First-principles data

We ran PBEsol on atomic O_ads on the (0001) face of Ru (No. 194) (O adsorbed in an hcp hollow at the close-packed B-type step ({111}-like microfacet) and coordinated to 2 terrace and 1 step-bottom Ru, one adsorbate per 8.1 Å of step, unreconstructed stepped (011̄9) surface, alternating A- and B-type steps, average terrace width 10.5 Å) (remark: not checked against measurements; on a coarse k-mesh; may be a saddle) and found that its energy above its best site at the step is 0.56 eV. When atomic N_ads on the (100) face of Cu (No. 225) (N adsorbed at the step and coordinated to 2 Cu at its edge and 1 Cu at its base, on unreconstructed stepped (9 1̄ 1) with 11.4 Å terraces and steps parallel to [011], one N every 7.6 Å along the step) is calculated with PBEsol (remark: not checked against measurements; on a coarse k-mesh; may be a saddle), the energy above its best site at the step is 0.89 eV.